DFT results

When KCsSiF6 (F-43m, #216) (ε = +1.5% along [110], all other strain components zero) is calculated with PET-OMAD-S (machine-learned potential), the energy relative to the unstrained cell is 0.291 meV/atom and the uniaxial stress, positive in tension is 0.347 GPa.

We ran r2SCAN meta-GGA on B1 InN (remark: doubtful: it includes the strain energy of another functional's geometry) and found that its energy of formation is 0.08 eV per atom. When InN (wurtzite, P63mc) is measured, the formation enthalpy is -4.6 kcal/mol (298 K).